DFT results

[r2SCAN] V5Mn2Ru [P4/mmm]: ρ_calc = 7.48 g/cc, formation energy with respect to competing phases = 45 meV/atom, cohesion energy = 4.73 eV per atom, N(E_F) = 0.38 per eV per atom
[r2SCAN] Na2HgCd2Te4 [C2/c], (100) surface: surface energy σ = 0.23 J m⁻²
[r2SCAN] Hf5As4 [Cmce], (011) surface: surface energy σ = 1.31 J m⁻²
[r2SCAN] NaCl-type LaO: ρ_calc = 7.54 g/cc, cohesion energy = 6.44 eV per atom, N(E_F) = 0.52 per eV per atom